Simulation summary

B2C2Cd3Sn3 (P-6m2), under biaxial strain of +1.6% in the (0001) plane, other dimensions fixed; DFT-PBE (remark: doubtful); density of states N(E) averaged over approximately EF ± 0.2 eV: 0.240 states/eV per atom; ΔE vs. the undeformed cell: 5.757 meV atom⁻¹
SSeV (P-6m2); PBE+D3(BJ); density of states N(E) averaged over approximately EF ± 0.2 eV: 0.510 states/eV per atom; spin polarization near the Fermi level: -26.10 %; maximum atom-resolved spin moment: 0.760 μ_B